Computed values

PET-OMat-S (machine-learned potential) run on trigonal AlZnNi4Hf2 (#164) finished: lowest optical phonon at the zone centre (negative if imaginary) = 94.76 cm⁻¹
PBEsol run on MgHgTe2 (Pmn21) finished: lowest optical phonon at the zone centre (negative if imaginary) = 21.85 cm⁻¹
MACE-MPA-0 (machine-learned potential) run on tetragonal In4Ag (#139) finished: lowest optical phonon at the zone centre (negative if imaginary) = 12.12 cm⁻¹
PBEsol run on tetragonal ZnCo2Y3 (#123) finished: lowest optical phonon at the zone centre (negative if imaginary) = 64.04 cm⁻¹